## elementary step TiCl4* + SiCl3* → TiCl3* + SiCl4* on Si/Ti-terminated Ti5Si3(0001)
RPBE//rev-vdW-DF2 results
remark: this method puts whole depositions too far uphill; the program warned about an electronic state
reaction energy (each species adsorbed separately): 0.24 eV

## HNEt2 adsorbed on bare monoclinic HfO2(-111), molecular adsorption, coverage 0.76 nm⁻²
r2SCAN+rVV10 results
adsorption energy (negative if bound): -1.67 eV

## dissociation of adsorbed MoOI4 into MoI4* and O* on Si-terminated Mo5Si3(110)
RPBE//rev-vdW-DF2 results
remark: this method puts whole depositions too far uphill
reaction energy (each species adsorbed separately): -0.36 eV

## amorphous HfOF2, reaction Hf(acac)* + F* + Hacac(g) → Hf(acac)2* + HF(g) at a top Hf atom (originally bonded to 6 F), 1.39 nm² cell
HSE06-D3(BJ)//r2SCAN+rVV10 results
remark: not checked against measurements; a state may be metastable; one site of one small amorphous model
reaction energy of the ligand's uptake: -0.40 eV

## (111)-oriented silicon passivated with one hydrogen atom on each topmost atom, ordered monolayer of the alkene C13H27N (Si-H* + R-CH=CH2 → Si-CH2CH2R*, R = 11-aminoundecyl), Γ = 3.91 molecules nm⁻², 2/cell
optB88-vdW on rev-vdW-DF2 geometries results
remark: this kind of calculation missed its lab check; such changes were mostly too negative
change in work function on coating (the step in the vacuum level, with no band bending): -1.52 eV

## Ni substituting for Al at the Σ5 (310)[001] symmetric tilt grain boundary in L1_2-Al3Sc, 1 solute atom per 1.06 nm²
PBEsol results
remark: not checked against measurements
segregation energy from a substitutional site in bulk Al3Sc (negative if bound) (most stable site): -1.09 eV

## Nb (niobium metal) [Im-3m], free-standing (110) slab, 0.7 nm thick,, 3 atomic layers thick, top surface covered by an ordered oxygen overlayer at 6.4 atoms nm⁻², T = 300 K, current ∥ [1-1-1]
r2SCAN results
remark: not checked against measurements
ballistic conductance per width (Fermi level shifted by -0.2 eV): 8.25 G₀/nm
ballistic conductance per width (Fermi level shifted by -0.1 eV): 8.49 G₀/nm
ballistic conductance per width (Fermi level shifted by +0.1 eV): 7.98 G₀/nm
ballistic conductance per width (Fermi level shifted by +0.2 eV): 8.18 G₀/nm

## (0001) face of hexagonal La2O3, initially bare, after each of 3.3 O per nm² is replaced by 2 Br, reaction O(surface) + 2 HBr(g) → 2 Br(surface) + H2O(g), simulation cell with a 1.20 nm² cross-section parallel to the surface
HSE06//r2SCAN+rVV10 results
remark: not checked against measurements; a rebuilt layer, which a real surface needn't reach
mean reaction energy (from zero up to this coverage): -3.04 eV
mean reaction energy (from 1.7 per nm² up to this coverage): -3.40 eV